Crystal	Case	Method	Remark	Result
interstitial Cu near the interface of HfO2/SiO2 on Si(001) (model 2)	2.4 Å into the amorphous SiO2 from interface 3, the second interface of SiO2 with HfO2, bonded to 2 O at charge +1, Fermi level at the VBM of Si, against fcc Cu	r2SCAN meta-GGA	one site in one model; not checked against measurements	formation energy of the +1 charge state 1.84 eV
Ir(cyclo[CH2CHCHCHCHCH])(MeCp) adsorbed on Ir(100)	-	RPBE//rev-vdW-DF2	the same calculation in rev-vdW-DF2 missed its lab check; a bond is so stretched that an adsorbate may be little more than its pieces; an adsorbate's ring lies on the surface, and has nearly left its metal	formation energy E_f with respect to solid iridium and gaseous CH4 and H2 13.10 eV
cyclo-C(CH2CH2)CHCHCHCH adsorption structure on RuAl(110) with Al/Ru surface termination	-	r2SCAN+rVV10//rev-vdW-DF2	the same calculation in rev-vdW-DF2 missed its lab check; the slab's lower magnetic state isn't used	formation energy w.r.t. CH4(g) + H2(g) 6.27 eV
adsorbed NH2NH on Ru(10-15) with preadsorbed C2H5 at 5.9 per nm²	surface cell area 1.35 nm²	r2SCAN+rVV10//rev-vdW-DF2	the same calculation in rev-vdW-DF2 missed its lab check on clean surfaces; the layer rearranges into a higher form than its reference, and a lower one may exist; the layer has a lower arrangement that the search missed; the search may have missed a lower arrangement of the layer	formation energy w.r.t. NH3(g) + H2(g) 0.80 eV; E_ads − E_ads(clean surface), positive if weaker 0.85 eV
interstitial H near the interface of nitrided SiO2 on Si(110)	9.4 Å into Si from interface 1, q=+1 bonding 2 Si, q=-1 bonding 1 Si, E_F at VBM(Si), H2 molecule reservoir	HSE06 hybrid DFT	one site in one model; not checked against measurements	formation energy of the +1 charge state 0.82 eV; formation energy of the 0 charge state 1.73 eV
an Al vacancy near the interface of Si3N4 on the polar faces of Al0.25Ga0.75N	3.2 Å into the Al0.25Ga0.75N from interface 1, the metal face, (0001), of Al0.25Ga0.75N against Si3N4, at a site bonded to 4 N, Fermi level at the VBM of Al0.25Ga0.75N, against fcc Al	HISS	one site in one model; a broken-symmetry spin state; a hybrid's energy for a metal is a doubtful reference; not checked against measurements	formation energy of the +1 charge state 8.15 eV
BH2 on Br-precovered Mo(321) (6.3 Br/nm²)	surface cell area 1.11 nm²	RPBE//rev-vdW-DF2	the same calculation in rev-vdW-DF2 missed its lab check on clean surfaces	formation energy w.r.t. BH3(g) + H2(g) -1.73 eV; E_ads − E_ads(clean surface), positive if weaker 0.57 eV
interstitial C atom in the vicinity of the a-HfO2/a-InGaZn4O7 interface	4.3 Å into the amorphous HfO2 from interface 1, bonded to 3 O at charge +4, bonded to 1 Hf + 2 O at charge +2, Fermi level at the VBM of amorphous InGaZn4O7, against graphite	HSE06 hybrid DFT	one site in one model; not converged with the cell's size; not checked against measurements	formation energy of the +2 charge state -2.84 eV
interstitial oxygen in amorphous indium gallium oxide (In:Ga = 3:1)	at a site where it rests at charge 0 as a peroxide ion, with O bonded to In at 2.18 Å, In at 2.20 Å, In at 2.37 Å, and O bonded to Ga at 2.14 Å, In at 2.19 Å, Fermi level at the conduction band minimum, against ½O2	HSE06 (relaxed in HSE06)	a learned potential made the glass; not checked against measurements, and a related check on crystals missed; one site in one model	energy required to form the defect in charge state -2 -0.04 eV
H_ad on Rh(100)	-	r2SCAN+rVV10//rev-vdW-DF2	the same calculation in rev-vdW-DF2 missed its lab check	formation energy E_f with respect to gaseous H2 -0.64 eV
In on Si's site near the interface of pseudomorphic Si0.75Ge0.25 on Si(001)	2.1 Å into the Si0.75Ge0.25 from interface 1, at a site bonded to 4 Si, Fermi level at the VBM of Si0.75Ge0.25, against tetragonal In and Si	HISS	one site in one model; a hybrid's energy for a metal is a doubtful reference; not checked against measurements	formation energy of the -1 charge state 1.77 eV
CH3CH(CH2)NC(CH3)NCH(CH3)CH3 adsorbed on the Si-precovered (15.4 nm⁻²), Co/Si-terminated (100) surface of CoSi	surface cell area 1.56 nm²	optB88-vdW//rev-vdW-DF2	the same calculation in rev-vdW-DF2 missed its lab check on clean surfaces; the surface itself rearranges; the layer rearranges into a lower form than its reference; an adsorbed state may be short-lived; the layer is metastable	formation energy E_f with respect to gaseous CH4, NH3 and H2 4.63 eV; E_ads − E_ads(clean surface), positive if weaker -0.13 eV
V_O in a-In-Si-O (In:Si = 14:1)	averaged over 4 sites having 3 In about the O site, Fermi energy at the conduction band edge, with respect to ½O2	HSE06 hybrid DFT	a learned potential made the glass; not checked against measurements	energy required to form the defect in charge state +2 2.14 eV
interstitial O atom in the vicinity of the a-HfO2/a-InGa3Zn2O8 interface	d = 0.7 Å into a-HfO2 from interface 1, configuration 2 O at q = +2 and 2 Hf + 2 Zn at q = -2, E_F − E_V(a-InGa3Zn2O8) = 0, O2-molecule chemical potential	r2SCAN meta-GGA	one site in one model; includes a wider rearrangement of the stack; not checked against measurements	formation energy of the -1 charge state 1.95 eV; formation energy of the -2 charge state 2.73 eV
O interstitial near the o-Hf0.5Zr0.5O2(100)/a-SiO2 interface	5.6 Å into the orthorhombic Hf0.5Zr0.5O2 from interface 2, bonded to 2 Hf + 1 O at charge 0, bonded to 2 Hf + 1 Zr at charge -2, Fermi level at the VBM of orthorhombic Hf0.5Zr0.5O2, against O2 molecules	HSE06 hybrid DFT	one site in one model; not checked against measurements	formation energy of the 0 charge state 1.60 eV; formation energy of the -1 charge state 4.48 eV; formation energy of the -2 charge state 6.24 eV
O vacancy near the interface of SiO2 on Si3N4 (model 2)	5.4 Å from interface 1 in a-SiO2, coordinated by 2 Si, E_F at the a-Si3N4 VBM, chemical potential referenced to O2 molecules	HSE06 hybrid DFT	one site in one model; not checked against measurements	formation energy of the 0 charge state 5.18 eV
cyclo-[CH2CH2CH2CH2CH] on Al-terminated NiAl(100)	-	RPBE//rev-vdW-DF2	the same calculation in rev-vdW-DF2 missed its lab check	formation energy w.r.t. CH4(g) + H2(g) 4.36 eV
C_i near the Al2O3/4H-SiC(0001) interface	3.1 Å into the amorphous Al2O3 from interface 1, the Si face, (0001), of 4H-SiC against Al2O3, bonded to 1 Al + 2 O at charge +2, bonded to 4 Al at charge -4, Fermi level at the VBM of 4H-SiC, against graphite	HISS	one site in one model; includes a wider rearrangement of the stack; the defect moves or rebonds away from this site; its depth differs with its charge; not checked against measurements	formation energy of the -3 charge state 10.14 eV
O_i near the SiO2/4H-SiC(1-100) interface	0.0 Å into the 4H-SiC from interface 2, bonded to 2 Si at charge +1, bonded to 2 Si at charge -2, Fermi level at the VBM of 4H-SiC, against O2 molecules	HISS	one site in one model; the defect moves or rebonds away from this site; not checked against measurements	formation energy of the +1 charge state -0.84 eV; formation energy of the 0 charge state -0.86 eV; formation energy of the -2 charge state 5.40 eV
Hf(CH3NCH2)(N(CH3)2)2Cp adsorbed on Si-terminated HfSi(210) (axes b < c < a)	-	RPBE//rev-vdW-DF2	the same calculation in rev-vdW-DF2 missed its lab check	formation energy relative to Hf(s), CH4(g), NH3(g) and H2(g) 12.28 eV
CHOH(ads) on the mixed Mo–Si termination of tetragonal MoSi2(110)	-	optB88-vdW//rev-vdW-DF2	the same calculation in rev-vdW-DF2 missed its lab check	formation energy E_f with respect to gaseous CH4, H2O and H2 1.42 eV
CH3N adsorbed on Al-terminated D023-ZrAl3(110)	-	optB88-vdW//rev-vdW-DF2	the same calculation in rev-vdW-DF2 missed its lab check	formation energy E_f with respect to gaseous CH4, NH3 and H2 -0.25 eV
adsorbed CF2C(O)CC(CF3)O on θ-CuAl2(101) with mixed Al/Cu termination	-	optB88-vdW//rev-vdW-DF2	the same calculation in rev-vdW-DF2 missed its lab check	formation energy referenced to gas-phase H2O, CH4, HF and H2 7.92 eV